First-principles data

formula; space group; system; theory; remark; highest-frequency Γ mode without LO–TO splitting [cm⁻¹]
TaMoS3Te; P3m1; +1% biaxial strain in the (0001) plane; rVV10; without LO-TO splitting; 408